{"formula": "amorphous HfO₂ with an unpassivated surface", "case": "reaction Hf* + Hacnac(g) → Hf(acnac)* + H* (on O) (acnac = 4-iminopent-2-en-2-olate) at a top Hf atom (originally bonded to 5 O), 1.19 nm² cell", "xc": "ωB97M-V//r2SCAN+rVV10", "remark": "not checked against measurements; one patch of a glass that a learned potential made", "ΔE_uptake of the ligand [eV]": -3.18}